[HSE06 hybrid DFT] NiPt₃ [R3̄m, no. 166]: theoretical band-gap energy = 0.00 eV
[HSE06 hybrid DFT] LuAg6O8Cl [Fm-3m]: theoretical band-gap energy = 0.00 eV
[HSE06 hybrid DFT] Ag₃BiSe₄ [I4̄2m, no. 121]: theoretical band-gap energy = 0.00 eV
[r2SCAN+rVV10] Ba₂AuInTe₅ [Cmc2₁, no. 36]: theoretical band-gap energy = 0.00 eV
[HSE06 hybrid DFT] ZrCl₃ [C2/m, no. 12]: theoretical band-gap energy = 1.27 eV
[HSE06 hybrid DFT] C₁₇H₁₅NNiO₅S [P1̄, no. 2]: theoretical band-gap energy = 3.45 eV
[r2SCAN meta-GGA] ZrCuSn [P6₃mc, no. 186]: theoretical band-gap energy = 0.00 eV
[r2SCAN+rVV10] C₁₄H₁₁ClN₂OS [P1̄, no. 2]: theoretical band-gap energy = 2.49 eV